Within HSE06, Cd3HgS2Se2 in R3m is found to have a lowest zone-centre optic mode frequency (negative when imaginary) of 24.58 cm^-1.
Ga3AlN4 in I-42m (-1.2% biaxial strain in the (001) plane) was studied in DD-RSH-CAM, where its calculated E_g equals 4.16 eV. As measured, Al0.25Ga0.75N (alloy) has an optical gap of 4.2 eV (film, nanostructure, 10 K, approximate absorption edge, waveguide layer in GaN quantum dot heterostructure, photoluminescence excitation).